| Formula | Symmetry | Method | Result |
|---|---|---|---|
| hexagonal CeCuPb | P6_3/mmc, No. 194 | r2SCAN meta-GGA | electrons per atom (filled shells, Pb 6s) 1.5; band centre from the Fermi level (filled shells, Pb 6s) -9.01 eV; electrons per atom (filled shells, Pb 6p) 3.2; band centre from the Fermi level (filled shells, Pb 6p) -2.07 eV |
| monoclinic K3SmTm2S6 | C2/m, No. 12 | r²SCAN+rVV10 | distance to the next valence band 0.00 eV |
| monoclinic C34H28CaN2O8P2 | C2, No. 5 | r²SCAN+rVV10 | elastic constant (C46) 4.0 GPa |
| trigonal LiThPt2Ga2 | P-3m1, No. 164 | r2SCAN meta-GGA | permittivity at 633 nm (ε1) -6.6; permittivity at 633 nm (ε2) 11 |